Computed values

When Fe2(C2O4)(HPO4)2·2H2O in P-1 is calculated with r2SCAN+rVV10, the density is 2.70 g/cm³, the energy above competing phases is 26 meV/atom and the cohesive energy is 4.91 eV/atom.